Simulation summary

crystal & system & method & remark & result \\
\hline
Ru(acac)2(CO)2 adsorbed on Ru(0001) precovered with 23.9 B per nm² & 1.59 nm² cell, acac: acetylacetonate & optB88-vdW//rev-vdW-DF2 & the same calculation in rev-vdW-DF2 missed its lab check on clean surfaces; the surface itself rearranges; the search may have missed a lower arrangement of the layer & adsorption energy (negative if bound) -2.10 eV; change in adsorption energy from the clean surface (positive if weaker) 0.66 eV \\
H2 adsorbed on Ir(211) precovered with 14.6 F per nm² & 1.09 nm² cell & RPBE//rev-vdW-DF2 & the same calculation in rev-vdW-DF2 missed its lab check on clean surfaces; the layer has a lower arrangement that the search missed & adsorption energy (negative if bound) 0.01 eV \\